Q: What does PBEsol give for Mo3Cr3Si2 (R32) (+3% uniaxial strain along [0001])?
A: The mean density of states in a window of roughly ±0.2 eV centred on E_F is 0.652 states/eV per atom, the elastic strain energy is 11.36 meV atom⁻¹ and the uniaxial stress (tension positive) is 9.554 GPa.

Q: What does GW (G0W0@PBE) give for GeHfO₃ (Amm2, no. 38)?
A: The theoretical direct band gap is 4.106 eV.

Q: What does MACE-MPA-0+D3(BJ) (machine-learned potential) give for Zr₃Si₃N₈ (R3, no. 146)?
A: The mean atomic volume is 11.6 Å3/atom.

Q: What does PW91 give for ordered PtSb₀.₅As₀.₅ (P-6m2, no. 187) (+2% biaxial strain in the (0001) plane)?
A: The mean carrier speed at the Fermi energy is 7.355 10⁵ m/s.

Q: What does HSE06 give for a two-dimensional crystal of AuCl (+1% biaxial strain in its plane)?
A: The theoretical direct band gap is 3.494 eV.

Q: What does MACE-MPA-0 (machine-learned potential) give for CdAg₂ (Fd-3m, no. 227)?
A: The formation energy is 0.03 eV atom⁻¹.

Q: What does PBE give for Ti₆CN₅ (C2/m, no. 12) (+0.75% biaxial strain in the (100) plane)?
A: The mean atomic volume is 9.8 Å3/atom.

Q: What does PBE give for Ba₂RuSnO₆ (P4/mmm, no. 123)?
A: The formation energy is -1.97 eV atom⁻¹.